{"compound": "gaseous NbO(OH)3", "system": "name: trihydroxooxoniobium", "method": "ωB97M-V//ωB97X-D3(BJ)", "remark": "not checked against measurements", "ionization energy without geometry relaxation [eV]": 11.80, "adiabatic ionization energy [eV]": 10.30, "adiabatic electron affinity (EA_a) [eV]": 0.23, "VDE (anion) [eV]": 1.40}
{"compound": "amorphous SiO2 surface with an OH density of 4.1 nm⁻²", "system": "reaction O-H* + Ru(chd)(CO)3 → O-Ru(CO)3(chd·H)* (Ru(chd)(CO)3 = tricarbonyl(1,3-cyclohexadiene)ruthenium) at a full inhibitor layer of (dimethylamino)trimethylsilane (bound by SiMe3(NMe2) + H* → SiC3H9* + C2H7N; 2.8 per nm²), supercell area 1.45 nm², p_gas = 10 Pa", "method": "transition-state theory on HSE06-D3(BJ)//r2SCAN+rVV10", "remark": "not checked against measurements; from a constrained structure, not a true saddle; one patch of a glass that a learned potential made; the final products' energy is unknown; the slab has a lower form; with estimated vibrations", "log10(r_net / s⁻¹) per site at 150 °C, competing reactions neglected": -53.5, "log10(r_net / s⁻¹) per site at 250 °C, competing reactions neglected": -43.6, "log10(r_net / s⁻¹) per site at 350 °C, competing reactions neglected": -36.8}